Calculated properties

With r2SCAN, we obtain for MgSrSbF (P4/nmm) an electron mass (in the ab plane) of 0.25 m_e and an electron mass (along c) of 0.79 m_e.
With r2SCAN, we obtain for ScY3S6 (Pnnm) an electron mass (along c) of 0.33 m_e, an electron mass (along b) of 0.61 m_e and an electron mass (along a) of 0.62 m_e.
With r2SCAN+U, we obtain for RhCoSr2O5 (Cmc21) an electron mass (along b) of 4.3 m_e, an electron mass (along c) of 14 m_e and an electron mass (along a) of 29 m_e.
Calculations on GaNa2F5 (Cmcm) with r2SCAN yield an electron mass (along a) of 0.58 m_e, an electron mass (along c) of 0.60 m_e and an electron mass (along b) of 0.63 m_e.
With r2SCAN, we obtain for Rb4NpPu3O8 (R-3m) an electron mass (in the ab plane) of 10 m_e.
Calculations on NaB2F8 (C2/m) with r2SCAN+rVV10 yield an electron mass (at 6° from c) of 26 m_e.
Calculations on W2CrKO8 (P-3m1) with r2SCAN+U yield an electron mass (in the ab plane) of 2.1 m_e.
With r2SCAN+U, we obtain for NiZnGe2O6 (C2/c) an electron mass (at 3° from the normal to the ab plane) of 0.30 m_e, an electron mass (at 3° from a) of 0.33 m_e and an electron mass (along b) of 0.34 m_e.
With r2SCAN+U+rVV10, we obtain for CsCdVCl6 (C2) an electron mass (along a) of 7.3 m_e.
Calculations on C4H7N3O (P21/c) with r2SCAN+rVV10 yield an electron mass (at 11° from a) of 1.7 m_e, an electron mass (along b) of 2.1 m_e and an electron mass (at 11° from the normal to the ab plane) of 7.8 m_e.
Calculations on TcMg2NaN4 (Pmn21) with r2SCAN yield an electron mass (along a) of 1.5 m_e, an electron mass (along c) of 1.6 m_e and an electron mass (along b) of 3.3 m_e.
With r2SCAN, we obtain for CrZn2MgN4 (Pmn21) an electron mass (along c) of 1.3 m_e, an electron mass (along a) of 1.5 m_e and an electron mass (along b) of 12 m_e.
With r2SCAN+rVV10, we obtain for NaAg2ICl8 (P2/m) an electron mass (along b) of 5.0 m_e and an electron mass (along a) of 5.8 m_e.
With r2SCAN, we obtain for NASICON-type NaSn2P3O12 (R-3) an electron mass (in the ab plane) of 0.53 m_e and an electron mass (along c) of 0.50 m_e.
With r2SCAN+rVV10, we obtain for Mg2PbK3Cl9 (P-3m1) an electron mass (in the ab plane) of 1.2 m_e and an electron mass (along c) of 3.8 m_e.
With r2SCAN+U, we obtain for MnCoIO6 (P-31c) an electron mass (in the ab plane) of 0.76 m_e and an electron mass (along c) of 0.77 m_e.
Calculations on V4TiMnO12 (C2) with r2SCAN+U yield an electron mass (at 5° from [10−1]) of 2.1 m_e, an electron mass (along b) of 2.9 m_e and an electron mass (at 29° from the normal to the ab plane) of 3.8 m_e.
With r2SCAN+rVV10, we obtain for ThBr3Cl (C2/m) an electron mass (at 7° from c) of 1.7 m_e, an electron mass (at 7° from the normal to the bc plane) of 10 m_e and an electron mass (along b) of 11 m_e.
Calculations on C16H15N2O3P (P-1) with r2SCAN+rVV10 yield an electron mass (at 12° from a) of 3.0 m_e and an electron mass (at 15° from the normal to the ab plane) of 14 m_e.
Calculations on Ba2CoTeO6 (C2/m) with r2SCAN+U yield an electron mass (at 4° from the normal to the ab plane) of 0.61 m_e and an electron mass (across that direction) of 0.42 m_e.
With r2SCAN+rVV10, we obtain for PaHgTl2Br6 (P1) an electron mass (at 15° from the normal to the ac plane) of 6.7 m_e, an electron mass (at 11° from a) of 12 m_e and an electron mass (normal to the ab plane) of 33 m_e.
Calculations on Na2CuPt2O6 (C2/m) with r2SCAN yield an electron mass (at 11° from [10−1]) of 10 m_e, an electron mass (at 8° from [101]) of 16 m_e and an electron mass (along b) of 25 m_e.
With r2SCAN+rVV10, we obtain for Ag2SnTe2 (Pm) an electron mass (at 22° from [10−1]) of 0.21 m_e, an electron mass (along b) of 0.31 m_e and an electron mass (at 9° from [101]) of 0.34 m_e.
With r2SCAN, we obtain for Ga4MnZnS8 (P-4) an electron mass (in the ab plane) of 0.64 m_e and an electron mass (along c) of 0.86 m_e.
With r2SCAN+rVV10, we obtain for hexahydroborite (Ca[B(OH)4]2·2H2O) an electron mass (at 18° from c) of 0.54 m_e, an electron mass (at 18° from the normal to the bc plane) of 0.55 m_e and an electron mass (along b) of 0.58 m_e.
With r2SCAN+U, we obtain for MoScSr2O6 (C2/m) an electron mass (at 2° from the normal to the bc plane) of 0.68 m_e, an electron mass (at 2° from c) of 1.3 m_e and an electron mass (along b) of 1.3 m_e.
Calculations on TiCuAgSe3 (P21/m) with r2SCAN yield an electron mass (along b) of 0.76 m_e, an electron mass (at 3° from [10−1]) of 3.1 m_e and an electron mass (at 2° from [101]) of 7.7 m_e.
With r2SCAN, we obtain for PdPbLi4O6 (C2) an electron mass (at 7° from [101]) of 0.83 m_e, an electron mass (along b) of 2.1 m_e and an electron mass (at 5° from [10−1]) of 8.6 m_e.
With r2SCAN+U, we obtain for Mn2O3F (Amm2) an electron mass (along c) of 0.47 m_e and an electron mass (along a) of 2.8 m_e.
With r2SCAN, we obtain for AlCaPO (Pmc21) an electron mass (along a) of 0.15 m_e, an electron mass (along b) of 0.81 m_e and an electron mass (along c) of 0.94 m_e.
Calculations on AlReSi (P4/nmm) with r2SCAN yield an electron mass (in the ab plane) of 0.78 m_e and an electron mass (along c) of 0.33 m_e.
With r2SCAN+rVV10, we obtain for Ac2LiCsS4 (Cmcm) an electron mass (along a) of 0.37 m_e, an electron mass (along b) of 0.78 m_e and an electron mass (along c) of 1.7 m_e.